Calculated properties

Formula & Space group & Functional & Remark & Heat of formation [eV/atom] \\
\hline
AgPdZr & P6₃/mmc, no. 194 & HSE06 & doubtful: it includes the strain energy of another functional's geometry & -0.47 \\
Sn₂TiS₂Te₃Se & Cm, no. 8 & r²SCAN+D3(BJ) & - & -0.54 \\
Mg3Y2Au4 & P-3m1 & PET-OMat-S (machine-learned potential) & - & -0.69 \\
PbHg₃Te₄ & Pm3̄m, no. 221 & GGA-PBEsol & - & -0.10 \\
Cu₃AgRu₂ & Amm2, no. 38 & BLYP & doubtful: it includes the strain energy of another functional's geometry & 0.46 \\
RhCo₇Cr & Imm2, no. 44 & MACE-MPA-0 (machine-learned potential) & - & 0.06 \\
InTeS2 & R-3m & GGA-PBEsol & - & -0.31 \\
LiO2 & Pa-3 & r²SCAN+rVV10 & doubtful: it includes the strain energy of another functional's geometry & -0.93 \\
Ag₂Au₈Cr & P1̄, no. 2 & OFR2 & not the ground state; doubtful: it includes the strain energy of another functional's geometry & -0.01 \\
Rb₂SbF₅ & Cmcm, no. 63 & r²SCAN+D4 & doubtful: it includes the strain energy of another functional's geometry & -2.84 \\
Zr₄Mg₃ & P6₃/m, no. 176 & rev-vdW-DF2 & doubtful: it includes the strain energy of another functional's geometry & 0.03 \\
ZnCd₃STe₂Se & Pm, no. 6 & BEEF-vdW & - & -0.50 \\
Al₄BaO₇ & Pmn2₁, no. 31 & GGA-PBEsol & - & -3.09 \\
Ga₆CoBa & P4/mmm, no. 123 & GGA-PBEsol & - & -0.35 \\
ZrTeSe₄ & C2/m, no. 12 & TM & doubtful: it includes the strain energy of another functional's geometry & -0.70 \\
ZnIrMg & I4mm, no. 107 & MS-B86bl & doubtful: it includes the strain energy of another functional's geometry & -0.23 \\